With r²SCAN, we obtain for an O atom (neighbours Zn at 1.83 Å (which has 3 O), Zn at 1.90 Å (4 O), Zn at 1.98 Å (4 O); 2.98 Å from the defect) at an O vacancy (charge +2; the missing O was bonded to 4 Zn; nearest metals Zn at 1.9 Å, Zn at 2.1 Å, Zn at 2.4 Å, Zn at 3.0 Å and Zn at 3.3 Å) in amorphous Ga-Zn oxide (Ga:Zn = 1:2) (remark: not checked against measurements; a learned potential made the glass; without the cell's charged background, about 0.2 eV higher per unit of positive charge; with the core hole its sign may differ) an O 1s binding energy shift in the initial-state approximation, relative to the O mean in the pristine film of -0.63 eV and a change in the atom's initial-state O 1s binding energy on introducing the defect of -0.88 eV.
Calculations on the reaction Al(EtCp)I* → Al(EtCp)* + I* on Al/Co-terminated CoAl(110) with harmonic transition-state theory on RPBE//rev-vdW-DF2 (remark: an adsorbate's ring lies on the surface, and has nearly left its metal; an earlier saddle may be higher) yield a log10 kf(200 °C) in s⁻¹ of 3.7, a log10 kf(300 °C) in s⁻¹ of 5.2 and a log10 kf(400 °C) in s⁻¹ of 6.2.